Crystal & Case & Theory & Remark & Hirshfeld moment of Ti [μB] & Net spin moment [μB] \\
\hline
one titanium atom on an unsupported 1T-PtS₂ monolayer with two sulfur vacancies, one on each side, at the closest possible distance & at its deepest site & r2SCAN+rVV10 & the spin state depends on the k-mesh; a lower state that displaces an atom of the sheet isn't counted & 0.15 & 0.0 \\